Relaxed structures from a DFT study of these cases:
- bulk wurtzite AlN; stress-free
- bulk rutile RuO2; stress-free
- a shorted capacitor of wurtzite AlN (0001) between O-ended RuO2(101) electrodes; 8 cation planes thick, rutile RuO2 strained to fit the film, single domain

They can include metastable forms, forms that only their symmetry keeps from distorting, and reference structures, such as a clean host or a free molecule. Many lattices were held, and may come from another functional. Learned potentials proposed many of the starting structures, and made any amorphous part.

A periodic stack of film and electrode (48 Al, 47 N, 32 O and 16 Ru atoms), relaxed in r2SCAN+rVV10 with its third lattice vector free:
143
Lattice="0 5.3705 0 -9.302 0 0 0.0017 -0.6256 29.9392" pbc="T T T"
Al -4.63 2.652 0.033
Al -1.595 2.683 0.023
Al -3.048 0.005 0.122
N -9.297 0.066 1.713
N -7.727 2.748 1.708
N -6.16 0.003 1.869
N -4.641 2.678 1.907
N -1.54 2.696 1.9
N -3.07 0.022 1.965
Al -7.746 0.952 2.303
Al -9.262 3.643 2.319
Al -6.212 3.585 2.416
Al -4.64 0.902 2.493
Al -1.489 0.914 2.45
Al -3.085 3.583 2.475
N -7.737 0.931 4.257
N -1.515 0.916 4.344
N -9.274 3.62 4.267
N -6.191 3.599 4.32
N -4.636 0.915 4.37
N -3.085 3.597 4.361
Al -9.263 0.023 4.878
Al -6.205 0.024 4.879
Al -3.072 0.024 4.907
Al -7.746 2.707 4.868
Al -4.643 2.711 4.912
Al -1.511 2.716 4.881
N -9.275 0.023 6.789
N -6.193 0.025 6.787
N -3.079 0.027 6.807
N -7.739 2.707 6.783
N -4.637 2.714 6.81
N -1.523 2.715 6.79
Al -7.733 0.921 7.366
Al -4.638 0.918 7.359
Al -1.526 0.924 7.357
Al -9.281 3.606 7.366
Al -6.191 3.607 7.36
Al -3.077 3.604 7.362
N -7.731 0.921 9.273
N -4.637 0.918 9.266
N -1.532 0.924 9.265
N -9.286 3.605 9.272
N -6.185 3.609 9.267
N -3.08 3.604 9.268
Al -9.287 0.028 9.831
Al -6.18 0.025 9.844
Al -3.084 0.026 9.831
Al -7.732 2.713 9.835
Al -4.632 2.71 9.83
Al -1.536 2.709 9.845
N -9.292 0.028 11.733
N -3.088 0.027 11.738
N -7.73 2.714 11.734
N -4.628 2.712 11.735
N -6.176 0.024 11.761
N -1.541 2.709 11.763
Al -7.741 0.923 12.295
Al -4.622 0.934 12.323
Al -1.542 0.908 12.319
Al -9.28 3.609 12.297
Al -6.174 3.593 12.315
Al -3.096 3.619 12.324
N -7.747 0.92 14.187
N -1.547 0.898 14.233
N -4.619 0.95 14.239
N -9.272 3.608 14.19
N -6.168 3.581 14.226
N -3.098 3.635 14.242
Al -6.185 0.025 14.721
Al -1.531 2.714 14.727
Al -9.276 0.016 14.781
Al -7.739 2.699 14.772
Al -3.105 0.043 14.864
Al -4.613 2.727 14.863
N -6.199 0.01 16.562
N -1.516 2.703 16.571
N -9.266 0.008 16.701
N -7.745 2.69 16.685
N -3.136 0.081 16.857
N -4.584 2.764 16.859
Al -7.679 0.91 17.246
Al -1.488 0.968 17.231
Al -0.017 3.587 17.238
Al -6.233 3.651 17.23
Al -4.797 0.94 17.354
Al -2.931 3.627 17.351
O -5.782 1.187 18.877
O -2.011 3.861 18.911
O -1.298 1.197 18.974
O -6.471 3.886 18.969
Ru -7.416 0.101 19.704
Ru -0.385 2.797 19.703
Ru -2.75 0.15 19.765
Ru -5.023 2.834 19.763
O -8.237 1.795 20.381
O -8.867 4.48 20.41
O -3.585 1.79 20.454
O -4.19 4.477 20.456
O -1.892 0.407 21.498
O -6.452 0.457 21.451
O -5.895 3.088 21.483
O -1.331 3.145 21.485
Ru -7.379 2.029 22.174
Ru -2.731 2.048 22.214
Ru -5.055 4.727 22.201
Ru -0.418 4.709 22.202
O -8.864 0.999 22.9
O -8.236 3.676 22.904
O -4.199 1.006 22.96
O -3.585 3.699 22.972
O -5.9 -0.479 23.993
O -1.273 -0.492 24.029
O -6.54 2.201 23.975
O -1.904 2.217 24.018
Ru -5.057 1.162 24.719
Ru -0.407 1.161 24.694
Ru -7.383 3.848 24.7
Ru -2.772 3.853 24.776
O -8.194 0.157 25.342
O -4.268 2.846 25.401
O -8.913 2.874 25.36
O -3.581 0.142 25.494
O -5.939 1.288 26.482
O -1.166 1.39 26.509
O -6.571 4.022 26.522
O -1.977 3.994 26.64
Ru -7.445 0.338 27.196
Ru -0.356 3.055 27.204
Ru -2.658 0.48 27.299
Ru -5.127 2.869 27.296
N -3.709 1.836 27.623
O -8.108 2.044 27.695
O -8.997 4.759 27.692
N -6.012 2.98 29.247
N -1.718 0.346 29.26
N -7.533 0.294 29.355
N -0.188 3.005 29.359
Al -9.292 -0.517 29.591
O -4.565 0.229 29.588
Al -7.74 2.146 29.581
O -3.117 3.003 29.721
Al -6.116 4.708 29.925
